RPBE ΔSCF on r²SCAN+rVV10 geometries run on Ru(0001) with one hcp-bound O atom per four top-layer Ru atoms (2×2 periodicity), surface Ru atom (bonded to H and 9 Ru; 1.2 Å below the adsorbate-free surface's top heavy atom) beside reacted HI (split into I (on Ru) and H (on Ru)), at a coverage of 0.99/nm² (remark: its lab check passed, but had no case like this; other products may be lower) finished: Ru 3d5/2 core-level binding energy (CLBE, Fermi-level reference, aligned to one measured peak) = 279.49 eV, ΔBE(Ru 3d5/2) vs. the substrate peak = -0.50 eV